Computed values

gallium zinc oxide (amorphous, 2 Ga per 1 Zn), O atom (bonded to 2 Ga; 2.91 Å from the defect) at an O vacancy holding one H (charge -1; as H on metal; the missing O was bonded to 3 Ga; nearest metals Ga at 1.8 Å, Ga at 2.4 Å, Ga at 2.5 Å, Ga at 2.6 Å and Zn at 3.0 Å); r2SCAN (remark: not checked against measurements; a learned potential made the glass; metals trap two of the electrons, and in HSE06 such forms are almost never as stable as charge +1; without the cell's charged background, about 0.2 eV higher per unit of positive charge; with the core hole its sign may differ); O 1s binding energy shift in the initial-state approximation, relative to the O mean in the pristine film: -0.48 eV; initial-state O 1s core-level shift (CLS) from the same atom's binding energy in the pristine structure: -0.23 eV
amorphous InGaZnO_x (In/Ga/Zn molar ratio 3/1/2), O atom (bonded to 3 In and 1 Ga; 3.97 Å from the defect) at an O vacancy (charge 0; the missing O was bonded to 3 In and 1 Zn; nearest metals Zn at 1.6 Å, In at 1.9 Å, In at 2.5 Å, In at 2.9 Å and In at 3.1 Å); r2SCAN (remark: such values missed their lab check; a learned potential made the glass; it may ionize in a larger cell); ¹⁷O quadrupole coupling constant (C_Q): 2.46 MHz; electric-field-gradient (EFG) asymmetry η: 0.82
cubic titanium nitride (space group #225), step B, running along a close-packed row and exposing a triangular microfacet, on the nitrogen-terminated (111) surface, unreconstructed single-layer step, vicinal (332) surface, terrace width 13.8 Å, most stable edge termination in PBEsol at mid-range chemical potentials, lowest-coordinated atom 3-fold N, deficit of 0.67 N atoms per period relative to bulk plus terraces; r2SCAN+rVV10 on rescaled PBEsol geometries (remark: such dipoles came out smaller than the few measured ones); dipole moment per step-edge period μ_step (positive for a work function decrease): 1.741 D
isolated TiO2(100) slab of 10 cation planes built from the α-PbO2-like Pbcn phase, indices defined for lattice constants 4.5, 5.5, 4.9 Å, nothing adsorbed; one-shot HSE06 on r2SCAN+rVV10 orbitals and geometries (remark: not checked against measurements; one-shot gaps come out too wide in this compound; the k-mesh can miss a band edge); EA (bulk band edge, mean of both faces): 4.23 eV
Hf(NMe2)4 adsorbed on bare wurtzite ZnO(10-10), molecular adsorption, coverage 0.54 nm⁻²; rev-vdW-DF2//r2SCAN+rVV10 (remark: not checked against measurements); adsorption energy (negative if bound): -3.34 eV
amorphous In-Ga-Zn oxide (In:Ga:Zn = 1:1:2), In atom (bonded to 5 O; 3.35 Å from the defect) at an O vacancy (charge +2; the missing O was bonded to 2 Ga and 1 Zn; nearest metals Ga at 1.7 Å, Zn at 1.9 Å, Ga at 1.9 Å, Zn at 3.3 Å and In at 3.3 Å); HSE06 on r2SCAN geometries (remark: such values missed their lab check, which had only other elements; a learned potential made the glass; the structure isn't a minimum in HSE06; includes a lasting rearrangement of the glass); C_Q (e²qQ/h) of ¹¹⁵In: -421 MHz
MgO (space group Fm-3m), N on O's site, charge +1, 2 unpaired electrons, no free-carrier scattering, 1e20 defects/cm³; r2SCAN + T-matrix and Boltzmann transport (remark: this method missed its lab check on dopants that give free carriers; the defect's scattering is probably a little low; leaves out scattering by the defect's spin or reorientation); thermal conductivity (lattice part, 200 K): 58.2 W m⁻¹ K⁻¹; thermal conductivity (lattice part, 400 K): 31.2 W m⁻¹ K⁻¹; thermal conductivity (lattice part, 600 K): 20.8 W m⁻¹ K⁻¹
bare C54-TiSi2(001) slab, reaction SiMe3(NMe2) → C5H14NSi* + H* (by C-H scission; SiMe3(NMe2) = (dimethylamino)trimethylsilane), surface cell area 1.57 nm², p = 10 Pa; transition-state theory on r2SCAN+rVV10 (remark: this method missed its lab check on sticking probabilities; includes a rearrangement of the surface; the slab has a lower form); Arrhenius activation energy for reaction from the adsorbed state (250 °C): 0.81 eV; log10 of the pre-exponential factor for the reaction from the adsorbed state in s⁻¹ at 250 °C: 12.5; log10 of the rate constant from the adsorbed state in s⁻¹ at 250 °C: 4.7
H adatom on clean InAs(110), coverage of 0.64 × 10¹⁴ cm⁻²; r2SCAN+rVV10; net atoms-in-molecules (Bader) charge on the adsorbate: -0.22 e; VL shift upon adsorption: -0.09 eV; absolute value of the Hirshfeld magnetic moment on the adsorbate: 0.00 μB
Σ51 (117)[1-10] symmetric tilt grain boundary in fcc Ag; r2SCAN; shortest silver-silver distance: 2.73 Å
bare Cu(111), bis(cyclopentadienyl)ruthenium adsorbed on a full inhibitor layer of ethanol (bound by EtOH → C2H5O* + ½ H2; 4.7 per nm²), 1.48 nm² cell; optB88-vdW//r2SCAN+rVV10 (remark: not checked against measurements; the inhibitors move aside, over an unknown barrier); E_ads of the molecule (negative = bound): -0.71 eV
amorphous SiO2 with 4.1 OH per nm², reaction O-H* + Hf(NMe2)4 → O-Hf(NMe2)3* + HNMe2 (Hf(NMe2)4 = tetrakis(dimethylamido)hafnium) at a full inhibitor layer of 1,2,4-triazole (bound by triazole + OH* → C2H2N3* + H2O; 3.4 per nm²), less one molecule per cell,, 1.45 nm² cell; optB88-vdW//r2SCAN+rVV10 (remark: not checked against measurements; from a constrained structure, not a true saddle; one patch of a glass that a learned potential made; the slab has a lower form); ETS relative to the separated reactants: -1.69 eV
amorphous InGaZnO_x (In/Ga/Zn molar ratio 4/1/1), Zn atom (bonded to 4 O; 3.90 Å from the defect) at interstitial H (charge -1; as H on metal; nearest metals In at 1.9 Å, Zn at 2.0 Å, In at 2.0 Å, Ga at 3.2 Å and In at 3.5 Å); HSE06 on r2SCAN geometries (remark: such values missed their lab check; a learned potential made the glass; usually not the lowest form at this charge); QCC C_Q for Zn-67: 47.4 MHz
amorphous InGaZnO4 of low density (4.75 g/cm³), Zn atom (neighbours O at 1.89, 1.93, 2.03 and 2.04 Å; nearest metal In at 2.90 Å; 4.15 Å from the defect) at interstitial H (charge 0; as H on metal; nearest metals In at 2.3 Å, In at 2.5 Å, In at 2.6 Å, Ga at 2.7 Å and In at 2.8 Å); r2SCAN (remark: a learned potential made the glass; the structure isn't a minimum in HSE06; the isotropic part lacks core polarization; this form is never the stable one in HSE06); ⁶⁷Zn isotropic hf coupling: 16.8 MHz; ⁶⁷Zn hyperfine tensor eigenvalue closest to zero: 14.9 MHz; ⁶⁷Zn HFC tensor principal value of intermediate magnitude: 15.4 MHz; largest-magnitude principal component of the zinc-67 hyperfine interaction: 20.1 MHz
germanium, Ta interstitial; DD-RSH-CAM (remark: an unsure finite-size correction; a lower state may be missing; spin-orbit coupling matters here, and is left out; less sure for a partly filled d or f shell; a charge may not be stable; this method missed its lab check); transition level ε(+1/+2) measured from the VBM: 0.12 eV; transition level ε(+1/+2) measured down from the CBM: 0.59 eV
CF2 on unpassivated, bare Pt(111), molecular adsorption, coverage 0.94 nm⁻²; vdW-DF2 (remark: the same calculation in r2SCAN+rVV10 missed its lab check); adsorption energy (negative if bound): -2.16 eV